DFT results

1. Cs4Hg2PAs (P-6m2): TM (remark: doubtful: it includes the strain energy of another functional's geometry) energy of formation -0.2 eV/atom
2. VAg (#129), 16 GPa: r2SCAN+SOC density of states within about 0.2 eV of the Fermi level 0.882 states/eV per atom
3. La2Rh6BC (#225), cell parameters taken from Sm2Rh6BC: PBEsol lowest optical phonon at the zone centre (negative if imaginary) 81.29 cm⁻¹
4. Ti4MoAl3 (I4/mmm): PET-OMat-S (machine-learned potential) (remark: without LO-TO splitting) top optical phonon 335 cm-1
5. LaCuSi (P63/mmc): MVS density of states within about 0.2 eV of the Fermi level 0.355 states/eV per atom
6. NaCl-type CaTe: r2SCAN shear modulus (Hill average) 26.44 GPa, Young's modulus (Hill average) 65.06 GPa, elastic constant C11 91.02 GPa, elastic constant C12 14.85 GPa, elastic constant C44 20.63 GPa, highest zone-centre vibration of the computed cell 169.1 cm⁻¹
7. LaRhSiN (#129): r2SCAN+SOC energy of formation -1.4 eV/atom
8. ZrMo2C (Cmmm), on the lattice of ZrTa2C: LDA density of states within about 0.2 eV of the Fermi level 0.977 states/eV per atom, mean Fermi velocity 3.034 10⁵ m/s
9. ordered Mg0.5Zn0.5S0.75Se0.25 (#6), uniaxially strained by -0.8% along [010]: PBEsol volume 22 Å³/atom
10. Ga2SnTe (#122): r2SCAN energy of formation -0.2 eV/atom
11. ordered Mg0.2Cd0.8S0.4Se0.6 (#160), uniaxially strained by -3% along [0001]: PBEsol energy relative to the unstrained cell 4.567 meV/atom, uniaxial stress, positive in tension -1.805 GPa
12. Cu2Ga2Se3Te (C2): HSE06 volume 23 Å³/atom
13. LaSc2In2Ga (I4/mmm): WC density of states within about 0.4 eV of the Fermi level 0.721 states/eV per atom
14. AgCuIn (I4mm): HSE06 volume 17 Å³/atom
15. Ti2Ge (#129): PBEsol energy of formation -0.7 eV/atom
16. ordered Cs1.5Rb0.5N3Br (#75): AM05 mean electronic relative permittivity 2.779, long-wavelength refractive index (mean over directions) 1.667, birefringence (extraordinary less ordinary index) -0.106
17. SrSiP2 (#122): HSE06 energy of formation -0.8 eV/atom
18. β-Ga2O3, (010) biaxial strain, ε = +3%: HSE06 theoretical smallest direct gap 3.788 eV; vs experimental value: unstrained Ga2O3 (β, C2/m): smallest direct gap = 4.9 eV (ARPES)
19. Ni2SnPbO6 (R3): r2SCAN (remark: doubtful: two programs disagree under PBEsol) energy of mixing from NiSnO3 and NiPbO3 in the R-3 structure 20.10 meV/atom
20. arsenopyrite-type FeAsTe, uniaxial ε_[010] = -3%, ε⊥ = 0: HSE06 lowest optical phonon at the zone centre (negative if imaginary) 109.6 cm⁻¹
21. SrAl4O7 (#15), (001) biaxial strain, ε = +1%: r2SCAN static permittivity 7
22. Mo5Al (#65), cell parameters taken from Nb5Al: r2SCAN mean distance to the nearest neighbour 2.821 Å, mean distance from the Mo site to its first shell of neighbours 3.007 Å
23. ordered Cd0.75Hg0.25S0.5Se0.5 (#160): LDA shear modulus (Hill average) 16.66 GPa, Young's modulus (Hill average) 45.76 GPa, elastic constant C11 87.78 GPa, elastic constant C12 48.63 GPa, elastic constant C13 43.62 GPa, elastic constant C33 93.29 GPa
24. Mn2YBiO6 (#146), cell parameters taken from Mg2YBiO6: LDA net moment 0.8 μB/atom